DFT results

| Compound | Case | Method | Remark | Thermochemical onset at 0 K [eV] |
|---|---|---|---|---|
| gas-phase dissociative electron attachment e⁻ + AlH2(NEtMe2) → AlH2⁻ + NEtMe2 | - | PBE0-D3(BJ)//ωB97X-D3(BJ) | not checked against measurements | 0.20 |
| the gas-phase dissociative ionization e⁻ + EtCpH → C7H9⁺ (SMILES C[CH]C1=CC=CC1) + H + 2 e⁻ | parent molecule: 1-ethylcyclopentadiene | CCSD(T)//ωB97X-D3(BJ) | - | 10.02 |
| the gas-phase ion-pair formation e⁻ + TaCl(NMe2) → TaCl⁺ + NMe2⁻ + e⁻ | - | B2GP-PLYP-D3(BJ)//ωB97X-D3(BJ) | not checked against measurements; a ground state's spin is unsure | 11.36 |
| dissociative attachment process e + SiHFClBr → H + SiFClBr⁻ in the gas phase | - | PBE0-D3(BJ)//ωB97X-D3(BJ) | not checked against measurements | 0.97 |
| gas-phase dissociative electron attachment e⁻ + CH2OMe → CH3OCH + H⁻ | parent molecule: methoxymethyl radical | r2SCAN-D4//ωB97X-D3(BJ) | not checked against measurements | 3.01 |
| the gas-phase ion-pair formation e⁻ + PtOF2 → PtOF⁺ + F⁻ + e⁻ | - | PBE0-D3(BJ)//ωB97X-D3(BJ) | not checked against measurements | 10.31 |
| gas-phase dissociative electron attachment e⁻ + F2 → F⁻ + F | parent molecule: fluorine | PBE0-D3(BJ)//ωB97X-D3(BJ) | not checked against measurements | -1.78 |
| gas-phase ion-pair formation e⁻ + Ru(EtCp)(CO)2 → Ru(EtCp)(CO)⁻ + CO⁺ + e⁻ | - | ωB97M-V//ωB97X-D3(BJ) | not checked against measurements | 15.26 |
| gas-phase electron-impact dissociative ionization CrH + e⁻ → H⁺ + Cr + 2e⁻ | - | r2SCAN-D4//ωB97X-D3(BJ) | not checked against measurements | 15.75 |
| gas-phase dissociative electron attachment e⁻ + PhNO2 → C6H4NO2 (SMILES O=[N+]([O-])c1[c]cccc1) + H⁻ | parent molecule: nitrobenzene | r2SCAN-D4//ωB97X-D3(BJ) | not checked against measurements | 4.00 |
| gas-phase dissociative ionization e⁻ + GaMe(OMe) → GaMe + OCH3⁺ (rearranged) + 2 e⁻ | - | ωB97M-V//ωB97X-D3(BJ) | not checked against measurements | 9.37 |
| electron-impact dissociative attachment of TaCl(NH2) gas forming Ta(NH2) and Cl⁻ | - | CCSD(T)//ωB97X-D3(BJ) | not checked against measurements; a ground state's spin is unsure | 1.43 |
| gas-phase dissociative electron attachment e⁻ + Ge(OH)(dmap) → Ge(OH) + dmap⁻ | dmap: 1-dimethylamino-2-propoxo | r2SCAN-D4//ωB97X-D3(BJ) | not checked against measurements | 2.57 |
| formation of the Zr(OH)3⁺/Cl⁻ ion pair in electron collisions with free ZrCl(OH)3 molecules | - | B2GP-PLYP-D3(BJ)//ωB97X-D3(BJ) | not checked against measurements | 8.00 |
| electron-induced loss of a singly charged iodine cation from gas-phase IrI(CO) leaving neutral Ir(CO) and 2 free electrons | - | PBE0-D3(BJ)//ωB97X-D3(BJ) | not checked against measurements; includes a large, rough spin-orbit shift; a ground state's spin is unsure | 12.81 |
| gas-phase dissociative electron attachment e⁻ + Me2S2 → CH3SS + CH3⁻ | parent molecule: dimethyl disulfide | PBE0-D3(BJ)//ωB97X-D3(BJ) | not checked against measurements | 2.48 |
| gas-phase dissociative ionization e⁻ + GeHEt2 → GeHEt⁺ + C2H5 + 2 e⁻ | - | r2SCAN-D4//ωB97X-D3(BJ) | not checked against measurements | 9.99 |
| the gas-phase dissociative electron attachment e⁻ + AcOnBu → CH3CH2CH2CH2OCO + CH3⁻ | parent molecule: butyl acetate | r2SCAN-D4//ωB97X-D3(BJ) | not checked against measurements | 3.82 |
| the gas-phase dissociative ionization e⁻ + RhH → Rh + H⁺ + 2 e⁻ | - | PBE0-D3(BJ)//ωB97X-D3(BJ) | not checked against measurements; a ground state's spin is unsure; an atom's spin-orbit lowering may be too small | 16.44 |
| formation of the SbF⁺/H⁻ ion pair in electron collisions with free SbHF molecules | - | r2SCAN-D4//ωB97X-D3(BJ) | not checked against measurements | 10.59 |
| electron-impact dissociative attachment of GaH2I gas forming GaH2 and I⁻ | - | r2SCAN-D4//ωB97X-D3(BJ) | not checked against measurements | 0.27 |
| dissociative attachment process e + NH2Cl → Cl + NH2⁻ in the gas phase | - | ωB97M-V//ωB97X-D3(BJ) | not checked against measurements | 1.94 |
| dissociative attachment process e + MoO2Cl2 → O + MoOCl2⁻ in the gas phase | - | CCSD(T)//ωB97X-D3(BJ) | not checked against measurements; some of this molecule's thresholds have a large triples correction | 4.02 |
| the gas-phase ion-pair formation e⁻ + SbBr3 → SbBr2⁺ + Br⁻ + e⁻ | - | CCSD(T)//ωB97X-D3(BJ) | not checked against measurements | 7.52 |
| gas-phase dissociative ionization e⁻ + InMe(NMe2) → In(NMe2) + CH3⁺ + 2 e⁻ | - | ωB97M-V//ωB97X-D3(BJ) | not checked against measurements | 10.56 |
| electron-impact dissociative attachment of SiHBr2 gas forming SiBr2 and H⁻ | - | CCSD(T)//ωB97X-D3(BJ) | not checked against measurements | 1.29 |
| electron-induced loss of a singly charged chlorine cation from gas-phase GeCl3(NiPr2) leaving neutral GeCl2(NiPr2) and 2 free electrons | - | r2SCAN-D4//ωB97X-D3(BJ) | not checked against measurements | 16.65 |
| gas-phase ionizing electron–Hf(O)H2 collision yielding H + Hf(O)H⁺ + 2e with the ion in a rearranged structure | - | CCSD(T)//ωB97X-D3(BJ) | not checked against measurements | 10.44 |
| the gas-phase dissociative ionization e⁻ + MoH2F2 → MoHF2⁺ + H + 2 e⁻ | - | B2GP-PLYP-D3(BJ)//ωB97X-D3(BJ) | not checked against measurements; a ground state's spin is unsure | 11.50 |
| dissociative ionization of gas-phase RhH(OAc)2 by electron impact to give Rh(OAc)2⁺ + H + 2e⁻ | - | r2SCAN-D4//ωB97X-D3(BJ) | not checked against measurements; a ground state's spin is unsure | 10.98 |
| dissociative attachment of a free electron to an isolated PtCl molecule to form Pt⁻ and Cl | - | CCSD(T)//ωB97X-D3(BJ) | not checked against measurements | 1.13 |
| electron-induced dipolar dissociation of gaseous ZrCl3(OAc) into ZrCl3⁺ and OAc⁻ | - | PBE0-D3(BJ)//ωB97X-D3(BJ) | not checked against measurements | 9.90 |